Computed values

With GGA-PBE, we obtain for Sr2IrCoO6 [I4/m] a heat of formation of -1.67 eV/atom. With GGA-PBE, we obtain for Cd5ZnSSe5 [Cm] (-1.2% [010] uniaxial strain) a cell volume per atom of 28.0 Å^3/atom.